DFT results

formula  symmetry  functional  remark  maximum zone-center phonon frequency (no LO-TO splitting) [1/cm]
SnB2O3F2  No. 157  rVV10  without LO-TO splitting  946